1. BiCdRbI6 [P312, no. 149]: r2SCAN+D3(BJ)-ATM mean electronic relative permittivity 4.047, long-wavelength refractive index (mean over directions) 2.012, birefringence (extraordinary less ordinary index) -0.261
2. Na2HgCl4 [Cmmm]: r²SCAN mean electronic relative permittivity 2.888, long-wavelength refractive index (mean over directions) 1.699
3. PtLi2O3 [C2/m, no. 12], +2.25% uniaxial strain parallel to [100]: HLE16 mean electronic relative permittivity 5.285, long-wavelength refractive index (mean over directions) 2.299
4. In4Al3P6As [Cm]: r2SCAN+D3(BJ)-ATM mean electronic relative permittivity 8.713, long-wavelength refractive index (mean over directions) 2.952
5. ordered ZnTe0.25S0.75 [P6_3mc, no. 186]: GGA-PBEsol mean electronic relative permittivity 6.811, mean lattice thermal conductivity at 300 K 14.25 W/(m K), lattice thermal conductivity across the c axis at 300 K 13.43 W/(m K), lattice thermal conductivity along the c axis at 300 K 15.89 W/(m K), mean lattice thermal conductivity at 300 K with a single isotope of each element 15.32 W/(m K), long-wavelength refractive index (mean over directions) 2.610
6. ordered Ba0.5Sr0.5ICl [R3m, no. 160]: GGA-PBEsol mean electronic relative permittivity 3.487, long-wavelength refractive index (mean over directions) 1.867, birefringence (extraordinary less ordinary index) -0.008
7. Ga2SrSe4 [I422, no. 97]: r²SCAN mean electronic relative permittivity 5.752, long-wavelength refractive index (mean over directions) 2.398, birefringence (extraordinary less ordinary index) 0.314
8. LiNbO3-type ZnGeO3: r2SCAN+D3(BJ) mean electronic relative permittivity 4.293, long-wavelength refractive index (mean over directions) 2.072, birefringence (extraordinary less ordinary index) -0.025